{"formula": "clean (111) facet of Cu", "case": "reaction [C8H17S]* + Ru(tmm)(CO)3 → [C8H17S]Ru(tmm)(CO)2* + CO (Ru(tmm)(CO)3 = tricarbonyl(trimethylenemethane)ruthenium) at a full inhibitor layer of 1-octanethiol (bound by OctSH → C8H17S* + ½ H2; 6.1 per nm²), less one molecule per cell,, 1.48 nm² cell, gas at 10 Pa", "xc": "transition-state theory on rev-vdW-DF2//r2SCAN+rVV10", "remark": "not checked against measurements; a structure isn't fully relaxed; from a constrained structure, not a true saddle; other bonds change too; with estimated vibrations", "log10 of the surface reaction rate constant relative to the adsorbed state, k in s⁻¹, T = 250 °C": -20.2, "lg of the reactive collision probability at the surface at 250 °C": -34.0}
{"formula": "bare C54-TiSi2(001)", "case": "reaction Hf(NMe2)4 → C8H23HfN4* + H* (by C-H scission; Hf(NMe2)4 = tetrakis(dimethylamido)hafnium) at a full inhibitor layer of bis(dimethylamino)dimethylsilane (bound by SiMe2(NMe2)2 → SiC4H12N* + C2H6N*; 1.3 per nm²), 1.57 nm² cell, gas at 10 Pa", "xc": "transition-state theory on optB88-vdW//r2SCAN+rVV10", "remark": "not checked against measurements; the slab has a lower form; with estimated vibrations", "log10 of the surface reaction rate constant relative to the adsorbed state, k in s⁻¹, T = 250 °C": -5.6, "lg of the reactive collision probability at the surface at 250 °C": -17.3}
{"formula": "α-cristobalite SiO2(101) with a surface OCH3 density of 4.9 nm⁻²", "case": "reaction RuO4 → RuO4* (with its Ru=O added across a bond of the surface's Si, which opens), 1.63 nm² cell, gas at 10 Pa", "xc": "transition-state theory on rev-vdW-DF2//r2SCAN+rVV10", "remark": "this method missed its lab check on sticking probabilities; with estimated vibrations", "log10 of the surface reaction rate constant relative to the adsorbed state, k in s⁻¹, T = 250 °C": -7.1}
{"formula": "clean (110) facet of W", "case": "reaction MoOF4 → MoOF4* (between the inhibitors) at a full inhibitor layer of butanethiol (bound by BuSH → C4H9S* + ½ H2; 6.1 per nm²), less one molecule per cell,, 1.48 nm² cell, gas at 10 Pa", "xc": "transition-state theory on optB88-vdW//r2SCAN+rVV10", "remark": "not checked against measurements; from a constrained structure, not a true saddle; the adsorbed precursor is ionized, so this holds only at about one per cell; the reference layer relaxed to a lower form; the top may be a constrained point on the way into the layer; with estimated vibrations", "log10 of the surface reaction rate constant relative to the adsorbed state, k in s⁻¹, T = 400 °C": 9.9}
{"formula": "amorphous HfO2 with 6.7×10¹⁴ OH/cm²", "case": "reaction O-H* + Hf(NMe2)4 → O-Hf(NMe2)3* + HNMe2 (Hf(NMe2)4 = tetrakis(dimethylamido)hafnium) at a full inhibitor layer of 1-hexyne (bound by BuCCH + OH* → C6H9* + H2O; 5.0 per nm²), 1.19 nm² cell, gas at 10 Pa", "xc": "transition-state theory on ωB97M-V//r2SCAN+rVV10", "remark": "not checked against measurements; from a constrained structure, not a true saddle; one patch of a glass that a learned potential made; with estimated vibrations", "log10 of the surface reaction rate constant relative to the adsorbed state, k in s⁻¹, T = 250 °C": -40.3}
{"formula": "bare Ru(0001)", "case": "reaction [C4H9S]* + Ta(NtBu)(NMe2)3 → NMe2* + [C4H9S]Ta(NtBu)(NMe2)2 (Ta(NtBu)(NMe2)3 = (tert-butylimido)tris(dimethylamido)tantalum) at a full inhibitor layer of butanethiol (bound by BuSH → C4H9S* + ½ H2; 5.7 per nm²), 1.57 nm² cell, gas at 10 Pa", "xc": "transition-state theory on rev-vdW-DF2//r2SCAN+rVV10", "remark": "not checked against measurements; a surface atom is drawn up, over an unknown barrier; from a constrained structure, not a true saddle; with estimated vibrations", "log10 of the surface reaction rate constant relative to the adsorbed state, k in s⁻¹, T = 250 °C": -78.7}
{"formula": "Si0.5Ge0.5(100) surface in which each Si–Ge dimer has OH on Si and H on Ge, with the OH alternating between the two sides of the row", "case": "reaction MoCl5 → MoCl4* + Cl* (opening one of the surface's Si-Ge bonds), 1.22 nm² cell, gas at 10 Pa", "xc": "transition-state theory on optB88-vdW//r2SCAN+rVV10", "remark": "r2SCAN+rVV10 missed its lab check on sticking probabilities; one random arrangement of the alloy; with estimated vibrations", "log10 of the surface reaction rate constant relative to the adsorbed state, k in s⁻¹, T = 250 °C": 2.0}
{"formula": "bare TiN(100)", "case": "reaction LaCp3 → La(C5H5)2* + C5H5* (LaCp3 = tris(cyclopentadienyl)lanthanum) at a full inhibitor layer of aniline (bound by aniline → C6H6N* + ½ H2; 4.5 per nm²), 1.78 nm² cell, gas at 10 Pa", "xc": "transition-state theory on optB88-vdW//r2SCAN+rVV10", "remark": "not checked against measurements; a surface atom is drawn up, over an unknown barrier; from a constrained structure, not a true saddle; its electronic state is in doubt; with estimated vibrations", "log10 of the surface reaction rate constant relative to the adsorbed state, k in s⁻¹, T = 250 °C": -62.7}
{"formula": "clean (110) facet of Mo", "case": "reaction [C8H17S]* + MoO2Cl2 → Cl* + [C8H17S]MoO2Cl at a full inhibitor layer of 1-octanethiol (bound by OctSH → C8H17S* + ½ H2; 5.9 per nm²), less one molecule per cell,, 1.54 nm² cell, gas at 10 Pa", "xc": "transition-state theory on optB88-vdW//r2SCAN+rVV10", "remark": "not checked against measurements; from a constrained structure, not a true saddle; the reference layer relaxed to a lower form; the top may be a constrained point on the way into the layer; with estimated vibrations", "log10 of the surface reaction rate constant relative to the adsorbed state, k in s⁻¹, T = 400 °C": 7.1}
{"formula": "bare WC(0001), W-terminated", "case": "reaction Hf(NMe2)4 → Hf(NMe2)3* + NMe2* (Hf(NMe2)4 = tetrakis(dimethylamido)hafnium) at a full inhibitor layer of aniline (bound by aniline → C6H6N* + ½ H2; 3.4 per nm²), 0.88 nm² cell, gas at 10 Pa", "xc": "transition-state theory on optB88-vdW//r2SCAN+rVV10", "remark": "not checked against measurements; crowded by its periodic images; from a constrained structure, not a true saddle; the layer has a lower form; with estimated vibrations", "log10 of the surface reaction rate constant relative to the adsorbed state, k in s⁻¹, T = 250 °C": -56.3}
{"formula": "amorphous MoO3 with 4.1 OH per nm² (a model of molybdenum's native oxide)", "case": "reaction [C2H5O]* + Ru(tmm)(CO)3 → [C2H5O]Ru(tmm)(CO)2* + CO (Ru(tmm)(CO)3 = tricarbonyl(trimethylenemethane)ruthenium) at a full inhibitor layer of ethanol (bound by EtOH + OH* → C2H5O* + H2O; 3.4 per nm²), less one molecule per cell,, 1.46 nm² cell, gas at 10 Pa", "xc": "transition-state theory on rev-vdW-DF2//r2SCAN+rVV10", "remark": "not checked against measurements; from a constrained structure, not a true saddle; one patch of a glass that a learned potential made; with estimated vibrations", "log10 of the surface reaction rate constant relative to the adsorbed state, k in s⁻¹, T = 250 °C": -4.6}
{"formula": "Cu2O(100) with 5.6 bridging OH/nm² (model of native copper oxide)", "case": "reaction O-H* + Ru(EtCp)2 → O-Ru(EtCp)* + EtCpH (Ru(EtCp)2 = bis(ethylcyclopentadienyl)ruthenium), 1.43 nm² cell, gas at 10 Pa", "xc": "transition-state theory on optB88-vdW//r2SCAN+rVV10", "remark": "r2SCAN+rVV10 missed its lab check on sticking probabilities", "log10 of the surface reaction rate constant relative to the adsorbed state, k in s⁻¹, T = 250 °C": -6.9}
{"formula": "Si(110), with one H on each top Si atom", "case": "reaction Si-H* + MoCl5 → Si-Cl* + MoHCl4, 1.25 nm² cell, gas at 10 Pa", "xc": "transition-state theory on HSE06-D3(BJ)//r2SCAN+rVV10", "remark": "r2SCAN+rVV10 missed its lab check on sticking probabilities; its electronic state is in doubt", "log10 of the surface reaction rate constant relative to the adsorbed state, k in s⁻¹, T = 250 °C": 4.3}
{"formula": "amorphous Al2O3 with 7.2×10¹⁴ OH/cm²", "case": "reaction GaCl3 → GaCl2* + Cl* at a full inhibitor layer of aniline (bound by aniline + OH* → C6H6N* + H2O; 4.5 per nm²), 1.11 nm² cell, gas at 10 Pa", "xc": "transition-state theory on rev-vdW-DF2//r2SCAN+rVV10", "remark": "not checked against measurements; one patch of a glass that a learned potential made; the slab has a lower form; with estimated vibrations", "log10 of the surface reaction rate constant relative to the adsorbed state, k in s⁻¹, T = 250 °C": 2.1}
{"formula": "a-Si3N4 with an areal density of 4.3 per nm² for NH2 and 4.3 per nm² for NH", "case": "reaction N-[C6H12BO2]* + Ru(EtCp)2 → N-Ru(EtCp)* + [C6H12BO2]EtCp (Ru(EtCp)2 = bis(ethylcyclopentadienyl)ruthenium) at a full inhibitor layer of pinacolborane (bound by HBpin + H* → BC6H12O2* + H2; 1.7 per nm²), 1.16 nm² cell, gas at 10 Pa", "xc": "transition-state theory on optB88-vdW//r2SCAN+rVV10", "remark": "not checked against measurements; from a constrained structure, not a true saddle; its edge-sharing tetrahedra may be unusually reactive; one patch of a glass that a learned potential made; the slab has a lower form; with estimated vibrations", "log10 of the surface reaction rate constant relative to the adsorbed state, k in s⁻¹, T = 250 °C": -45.0}